First-principles data

Crystal; Space group; Case; Method; Result
cubic rhenium trioxide; -; W dopant on a Re site, 1 of 8 replaced; DFT-PBEsol; DOS near EF (about ±0.4 eV) 0.240 states/eV per atom
orthorhombic ordered Sc0.6In0.4N; Immm; -; MACE-MPA-0 (machine-learned potential); average volume per atom 12 Å³ per atom